Computed values

crystal; space group; case; theory; surface energy γ [J m⁻²]
Ga6P2As3Sb; Cm; (010) surface, 6.0 Å film; PBEsol; 0.66